{"compound": "GdYSe2F2", "space_group": "P4mm", "method": "r2SCAN shifted to the HSE06 gap", "calculated onset above band gap [eV]": 0.37, "onset of direct absorption at 10 per μm [eV]": 3.02, "direct absorption at 589 nm [per μm]": 0.61, "efficiency of an ideal solar cell 0.5 μm thick by direct absorption [%]": 16.9}
{"compound": "C30H24MnN4O8", "space_group": "P-1", "method": "r2SCAN+rVV10 shifted to the HSE06 gap", "calculated onset above band gap [eV]": 0.08, "onset of direct absorption at 10 per μm [eV]": 4.82, "direct absorption at 589 nm [per μm]": 0.00, "efficiency of an ideal solar cell 0.5 μm thick by direct absorption [%]": 4.2}
{"compound": "MgCoSn2V3(PO4)6", "space_group": "P1", "method": "r2SCAN+U shifted to the HSE06 gap", "calculated onset above band gap [eV]": 0.01, "onset of direct absorption at 10 per μm [eV]": 1.78, "direct absorption at 589 nm [per μm]": 1.3, "efficiency of an ideal solar cell 0.5 μm thick by direct absorption [%]": 16.0}
{"compound": "Ag6Br5F", "space_group": "P3m1", "method": "r2SCAN+rVV10 shifted to the HSE06 gap", "calculated onset above band gap [eV]": 0.55, "onset of direct absorption at 10 per μm [eV]": 3.95, "direct absorption at 589 nm [per μm]": 0.37, "efficiency of an ideal solar cell 0.5 μm thick by direct absorption [%]": 16.0}
{"compound": "Rb2CaEuBi2", "space_group": "P-4m2", "method": "r2SCAN+rVV10 shifted to the HSE06 gap", "calculated onset above band gap [eV]": 0.21, "onset of direct absorption at 10 per μm [eV]": 3.08, "direct absorption at 589 nm [per μm]": 5.0, "efficiency of an ideal solar cell 0.5 μm thick by direct absorption [%]": 26.5}
{"compound": "Ga2AlTe3", "space_group": "C2/m", "method": "r2SCAN+rVV10 shifted to the HSE06 gap", "calculated onset above band gap [eV]": 0.21, "onset of direct absorption at 10 per μm [eV]": 2.90, "direct absorption at 589 nm [per μm]": 0.96, "efficiency of an ideal solar cell 0.5 μm thick by direct absorption [%]": 18.6}
{"compound": "RbIn4I5", "space_group": "I4/m", "method": "r2SCAN+rVV10 shifted to the HSE06 gap", "calculated onset above band gap [eV]": 0.02, "onset of direct absorption at 10 per μm [eV]": 2.86, "direct absorption at 589 nm [per μm]": 0.00, "efficiency of an ideal solar cell 0.5 μm thick by direct absorption [%]": 18.6}
{"compound": "GeH3SCl3", "space_group": "Cm", "method": "r2SCAN+rVV10 shifted to the HSE06 gap", "calculated onset above band gap [eV]": 0.02, "onset of direct absorption at 10 per μm [eV]": 3.38, "direct absorption at 589 nm [per μm]": 0.00, "efficiency of an ideal solar cell 0.5 μm thick by direct absorption [%]": 7.5}
{"compound": "Ca2FeN2", "space_group": "C2/m", "method": "r2SCAN shifted to the HSE06 gap", "calculated onset above band gap [eV]": 0.35, "onset of direct absorption at 10 per μm [eV]": 2.26, "direct absorption at 589 nm [per μm]": 4.3, "efficiency of an ideal solar cell 0.5 μm thick by direct absorption [%]": 21.2}
{"compound": "Tb2Se3", "space_group": "Pnma", "method": "r2SCAN shifted to the HSE06 gap", "remark": "4f levels left out", "calculated onset above band gap [eV]": 0.71, "onset of direct absorption at 10 per μm [eV]": 2.31, "direct absorption at 589 nm [per μm]": 6.0, "efficiency of an ideal solar cell 0.5 μm thick by direct absorption [%]": 15.3}
{"compound": "Mn2O(PO4)", "space_group": "Pnma", "method": "r2SCAN+U shifted to the HSE06 gap", "calculated onset above band gap [eV]": 0.01, "onset of direct absorption at 10 per μm [eV]": 2.84, "direct absorption at 589 nm [per μm]": 0.00, "efficiency of an ideal solar cell 0.5 μm thick by direct absorption [%]": 11.1}
{"compound": "RbCeHgSe3", "space_group": "Cmcm", "method": "r2SCAN+rVV10 shifted to the HSE06 gap", "calculated onset above band gap [eV]": 0.62, "onset of direct absorption at 10 per μm [eV]": 4.09, "direct absorption at 589 nm [per μm]": 0.00, "efficiency of an ideal solar cell 0.5 μm thick by direct absorption [%]": 2.3}